First-principles data

crystal	space group	experiment	method	result
tetragonal lead(II) oxide	-	band gap = 1.9 eV (tetragonal, indirect)	HSE06	theoretical E_g 2.41 eV
NbWRu2Ni4Si10	C2	-	M11-L	density of states within about 0.4 eV of the Fermi energy 0.235 states/eV per atom
La3BiSe2	P-3m1, trigonal	-	vdW-DF2	formation energy from the elements -1.68 eV/atom
NbCo2Pb	Fm-3m, cubic	-	MACE-MPA-0 (machine-learned potential)	mean atomic volume 15.4 Å^3/atom